Computed values

interstitial oxygen near the interface between amorphous SiO2 and the underlying amorphous InGaZnO4 (3.2 Å into the amorphous InGaZnO4 from interface 2, bonded to 2 In + 1 O at charge +1, bonded to 3 In + 1 Zn at charge -2) was studied in HSE06 (remark: one site in one model; a metastable level; this method missed its lab check; includes rebonding), where its vertical level above valence band of amorphous InGaZnO4 (charge -1 to -2) equals 3.54 eV, its relaxation energy after the vertical transition (charge -1 to -2) equals 1.95 eV, its vertical level above valence band of amorphous InGaZnO4 (charge -2 to -1) equals 0.35 eV, its relaxation energy after the vertical transition (charge -2 to -1) equals 1.23 eV and its mass-weighted displacement ΔQ between the charge states (-1/-2) equals 11.2 amu^½ Å.